{"formula": "aluminium nitride", "case": "Al-site Pd, charge -3, atom: N with 3 Al at 1.79 to 1.80 Å and 1 Pd at 2.19 Å, 2.2 Å from the defect", "xc": "r2SCAN meta-GGA", "Bader charge of N (ground state) [e]": -2.22, "change in the Bader charge of N (from the perfect crystal) [e]": 0.18}